Computed values

With ωB97M-V/SMD//B3LYP-D4, we obtain for the oxidation of the Al–N bond in the AlN cluster model Al(OH)2(H2O)-NH2 by H2O2 in aqueous solution (microsolvated by 3 additional H2O, c(etchant) = 1 mol/L, oxidation in multiple steps) (remark: this method missed its lab check; probably too high, as this functional overestimates saddles with a long O-O bond; includes the metal's uptake of water; the metal may hold too few waters) a SCF energy of TS2 relative to the separated reactants, N-O bond making, Al-N and O-O bond rupture with H transfer of 97.5 kJ/mol.
With ωB97M-V/SMD//B3LYP-D4, we obtain for Si–Ge bond cleavage in SiH2(GeH3)-GeH3 (a cluster model of SiGe) by HF2⁻ in aqueous solution (explicit solvation by 4 further H2O, 1 mol dm⁻³ etchant, by an associative mechanism) (remark: this method missed its lab check; no saddle was found, so a constrained structure stands in for it) a ΔE_elec of the Si–Ge bond-breaking transition state TS2 vs. separated reactants of 25.9 kJ/mol.
With ωB97M-V/SMD//B3LYP-D4, we obtain for the aqueous ZrF3-OZr(OH)3 + H3PO4 reaction (Zr–O cleavage, ZrO2 cluster model) (extra explicit waters: 3, etchant: 1 M, path: new group binds to the metal first) (remark: this method missed its lab check; includes the metal's uptake of water; the metal may hold too few waters; forms with a further bridge, which can be much lower, were left out) a relative electronic energy of TS2 (H transfer, separated reactants as zero) of -194.4 kJ/mol and an electronic energy of TS3 (Zr–O bond formation) relative to separated reactants of -209.8 kJ/mol.
Calculations on the SiH3-SiH3/OH⁻ etch reaction (silicon cluster model, Si-Si bond breaking, aqueous) (no extra explicit H2O, [etchant] = 1 M, associative mechanism) with ωB97M-V/SMD//B3LYP-D4 (remark: this method missed its lab check; no saddle was found, so a constrained structure stands in for it; with so few waters the separated reactants lie too high, so the etchant seems too reactive) yield an E_el(TS2, Si–Si breaking) − E_el(separated reactants) of -43.3 kJ/mol.